{"formula": "Cr2TaNb2N5", "sg": "P1", "xc": "PET-OMat-S (machine-learned potential)", "remark": "without LO-TO splitting", "ω_max(Γ) [1/cm]": 639}